With r2SCAN molecular dynamics, we obtain for a PKA on the Si sublattice of C1 Si1 (P6<sub>3</sub>mc) (polytype 4H, PKA site: one of the inequivalent sites, coordination: 4 C, cell: 192 atoms, 0 K, recoil angle: ~3° to [000-1] and 68° to a bonded neighbor's direction, impact parameter: 0.2 Å to C at 3.1 Å along the recoil axis, recoil energy: 42.8 eV, one trajectory) a recoil atom kinetic energy after 413.72 fs of 0.05 eV.

With r2SCAN molecular dynamics, we obtain for a PKA on the O sublattice of N2 O1 Si2 (sinoite-type, c < b < a setting, 2-coordinated by Si, 200-atom cell, T = 0 K, PKA direction ~3° from [100], 18° from the closest bond direction, passing 0.5 Å from the Si atom 1.6 Å ahead, one run, E<sub>PKA</sub> = 35.7 eV) a recoil atom kinetic energy after 312.06 fs of 0.20 eV and a recoil atom kinetic energy after 469.38 fs of 0.04 eV.

With r2SCAN molecular dynamics, we obtain for a PKA on the Te sublattice of Sb2 Te3 (tetradymite structure, 6 bonded Sb neighbours, 140-atom simulation cell, 0 K, lattice from r2SCAN+rVV10, PKA velocity along [0.66 -1 0.34 -0.02], misaligned 48° from the nearest bond direction, straight-line closest approach 0.9 Å to the Te atom 4.2 Å downstream, single MD trajectory after a 15.7 eV recoil) a recoil atom kinetic energy after 77.6 fs of 2.24 eV, a recoil atom kinetic energy after 120.57 fs of 0.24 eV, a recoil atom kinetic energy after 178.52 fs of 0.33 eV, a recoil atom kinetic energy after 261.02 fs of 0.44 eV, a recoil atom kinetic energy after 396.02 fs of 0.27 eV and a recoil atom kinetic energy after 591.02 fs of 0.25 eV.

Calculations on a PKA on the N sublattice of B1 N1 (hexagonal BN structure, bonded to 3 B, 192-atom cell at 0 K, at r2SCAN+rVV10's lattice, kicked about 3° off [-1010], 3° from pointing at a bonded neighbour, on a line that passes 0.1 Å from the B atom 1.4 Å ahead, one trajectory after a recoil of 88.7 eV) with r2SCAN molecular dynamics yield a recoil atom kinetic energy after 2.27 fs of 42.82 eV, a recoil atom kinetic energy after 3.75 fs of 2.99 eV, a recoil atom kinetic energy after 5.07 fs of 1.13 eV, a recoil atom kinetic energy after 7.7 fs of 1.43 eV, a recoil atom kinetic energy after 11.78 fs of 2.93 eV and a recoil atom kinetic energy after 17.43 fs of 5.46 eV.

With r2SCAN molecular dynamics, we obtain for a PKA on the W sublattice of Se2 W1 (2H phase, Se coordination 6, 150 atoms, 0 K, r2SCAN+rVV10 a and c, recoil ~3° from the direction of one bond, toward the neighbour, 3° from the nearest bond, polar angle 131° from c, impact parameter 0.1 Å relative to the Se atom 2.5 Å ahead, one trajectory, recoil energy 17.2 eV) a recoil atom kinetic energy after 92.72 fs of 0.31 eV, a recoil atom kinetic energy after 141.89 fs of 0.04 eV, a recoil atom kinetic energy after 209.39 fs of 0.93 eV, a recoil atom kinetic energy after 314.12 fs of 2.15 eV, a recoil atom kinetic energy after 469.79 fs of 0.16 eV and a recoil atom kinetic energy after 709.79 fs of 0.05 eV.

With r2SCAN molecular dynamics, we obtain for a recoiling O atom in InGaZnO4 (layered, Ga/Zn-ordered structure, axes b < a < c, bonded to 3 In and 1 Zn, 182-atom cell at 0 K, kicked about 3° off [100], 60° from pointing at a bonded neighbour, on a line that passes 0.9 Å from the In atom 3.9 Å ahead, one trajectory after a recoil of 14.3 eV) a recoil atom kinetic energy after 28.7 fs of 3.03 eV, a recoil atom kinetic energy after 42.06 fs of 1.37 eV, a recoil atom kinetic energy after 61.83 fs of 0.45 eV, a recoil atom kinetic energy after 95.12 fs of 0.05 eV, a recoil atom kinetic energy after 140.12 fs of 0.15 eV and a recoil atom kinetic energy after 207.62 fs of 0.34 eV.

Calculations on a PKA on the Ga sublattice of Ga1 Sb1 (F-43m) (E<sub>PKA</sub> = 14.3 eV, single run, coordination 4 Sb, 144-atom box, 0 K, recoil angle ≈3° to [111] and 3° to a PKA-to-neighbor bond vector, impact parameter b = 0.1 Å for Sb 2.6 Å ahead) with r2SCAN molecular dynamics (remark: the pseudopotentials are a few % off in the closest collision) yield a recoil atom kinetic energy after 6.61 fs of 13.26 eV, a recoil atom kinetic energy after 8.47 fs of 12.41 eV, a recoil atom kinetic energy after 12.41 fs of 9.41 eV, a recoil atom kinetic energy after 17.16 fs of 4.17 eV, a recoil atom kinetic energy after 26.77 fs of 0.30 eV and a recoil atom kinetic energy after 38.44 fs of 1.94 eV.

Calculations on a PKA on the O sublattice of Hf1 O2 (baddeleyite, monoclinic angle β = 99°, a < b < c, 4 Hf nearest neighbours, 192-atom box at 0 K, PKA ~3° off the line of a bond, moving away from that neighbour, 43° off the direction to a bonded neighbour, 129° from c, path passing 0.9 Å from the O atom 3.7 Å in front, single trajectory with a 35.7 eV PKA) with r2SCAN molecular dynamics yield a recoil atom kinetic energy after 2.71 fs of 33.47 eV, a recoil atom kinetic energy after 3.81 fs of 31.49 eV, a recoil atom kinetic energy after 5.49 fs of 27.80 eV, a recoil atom kinetic energy after 8.5 fs of 23.55 eV, a recoil atom kinetic energy after 12.46 fs of 22.46 eV and a recoil atom kinetic energy after 18.64 fs of 20.46 eV.

With r2SCAN molecular dynamics, we obtain for a PKA on the Mo sublattice of Mo1 S2 (2H, PKA with 6 S neighbours, 150 atoms, T = 0 K, r2SCAN+rVV10 lattice, direction [1 -0.71 -0.29 -0.73], 24° from the closest bond vector, passing 1.0 Å from the S atom 2.2 Å ahead, one run with E<sub>PKA</sub> = 20.6 eV) a recoil atom kinetic energy after 70.85 fs of 3.37 eV, a recoil atom kinetic energy after 100.66 fs of 1.28 eV, a recoil atom kinetic energy after 155.01 fs of 0.91 eV, a recoil atom kinetic energy after 227.6 fs of 0.33 eV, a recoil atom kinetic energy after 341 fs of 0.11 eV and a recoil atom kinetic energy after 509.85 fs of 0.12 eV.

Calculations on a PKA on the Al sublattice of Al1 As1 (F-43m) (E<sub>PKA</sub> = 24.8 eV, single run, coordination 4 As, 144-atom box, 0 K, recoil angle ≈3° to [111] and 3° to a PKA-to-neighbor bond vector, impact parameter b = 0.1 Å for As 2.5 Å ahead) with r2SCAN molecular dynamics yield a recoil atom kinetic energy after 409.22 fs of 0.07 eV and a recoil atom kinetic energy after 608.88 fs of 0.04 eV.

With r2SCAN molecular dynamics, we obtain for a recoiling W atom in WS2 (2H polytype, bonded to 6 S, 150-atom cell at 0 K, at r2SCAN+rVV10's lattice, kicked about 3° off [-1010], 38° from pointing at a bonded neighbour, on a line that passes 1.5 Å from the S atom 1.9 Å ahead, one trajectory after a recoil of 32.6 eV) (remark: may be off, as a trajectory didn't conserve energy well) a recoil atom kinetic energy after 8.88 fs of 28.69 eV, a recoil atom kinetic energy after 13.05 fs of 24.49 eV, a recoil atom kinetic energy after 20.08 fs of 17.29 eV, a recoil atom kinetic energy after 29.52 fs of 9.43 eV, a recoil atom kinetic energy after 41.28 fs of 3.41 eV and a recoil atom kinetic energy after 66.12 fs of 0.73 eV.